ClLaTe (Pnma, #62) was studied in r2SCAN+rVV10, where its volumetric mass density equals 5.92 g/cm3, its energy relative to competing phases equals -28 meV/atom and its cohesive energy equals 5.05 eV/atom.
Within r2SCAN+rVV10, indium antimonate (I4₁md, #109) is found to have a bulk modulus K of 193 GPa.
the (202̄1) NiAs-type IrSb surface was studied in DFT (r2SCAN), where its E_surf equals 1.04 J m-2.
Within r2SCAN+rVV10, the (213̄0) Be₃HgTe₄ surface (P6₃mc, #186) is found to have an ionisation energy of 5.39 eV.
B₅C₂N₃Na₂ (C2, #5) was studied in DFT (r2SCAN), where its volumetric mass density equals 2.10 g/cm3, its energy relative to competing phases equals -1 meV/atom and its cohesive energy equals 6.02 eV/atom.
Within DFT (r2SCAN), KNaNbO₆Sb (R3, #146) is found to have a volume per atom of 12.3 Å^3/atom.
Within G₀W₀@r2SCAN, Fe₃O₈RhZn₂ (R3̄m, #166) (start: r²SCAN) is found to have a QP gap E_g from r2SCAN-based G0W0 of 2.09 eV, a smallest same-spin direct gap from G0W0 on top of r²SCAN of 2.09 eV, a CBM spin splitting (G0W0, r²SCAN starting point) of 0.00 eV and an exchange splitting of the valence band maximum from G₀W₀ on top of r²SCAN of 0.00 eV.
Lu2Si2O7 (C2/m) was studied in DFT (r2SCAN), where its bulk modulus K equals 160 GPa.
When SiC (phase not stated) is measured, the band gap is 3.3 eV. silicon carbide (R3̄m, #166) was studied in hybrid DFT (HSE06), where its calculated band gap equals 2.48 eV.
Within r2SCAN+rVV10, GaPRu₂ (P2₁, #4) is found to have a bulk modulus K of 197 GPa.
Within DFT (r2SCAN), a Hᵢ center in Lu₃Pt₃Ti₂ (P6₃/mcm, #193) is found to have a binding energy of an extra hydrogen atom to the host lattice of 1.10 eV, a relaxation volume of one H interstitial of -3.1 Å3 and a change in total magnetization of the cell upon insertion of one H atom of -1.39 Bohr magnetons.
Within hybrid DFT (HSE06), Cs2Hg2I4Br2·H2O (Pc) is found to have a calculated band gap of 2.86 eV.
GaInSb₂Te₂Zn₂ (P1, #1) was studied in r2SCAN+rVV10, where its formation energy per atom equals -0.31 eV/atom.
TaTe2 (Cmc21) was studied in optB86b-vdW, where its formation energy per atom equals -0.35 eV/atom.
Within r2SCAN+rVV10, CsHf₂PTe₂ (P3̄m1, #164) is found to have a shear elastic modulus of 34 GPa and a Young's modulus (Y) of 87 GPa.
B₂₀Pb₂Sc₄Zr₇ (P6̄m2, #187) was studied in DFT (r2SCAN), where its mean surface energy of the equilibrium morphology equals 1.02 J m-2, its percentage of total facet area from the dominant form in the equilibrium morphology equals 75 %, its ECS flatness equals 6.28, its Wulff shape elongation equals 1 and its equilibrium morphology sphericity equals 0.56.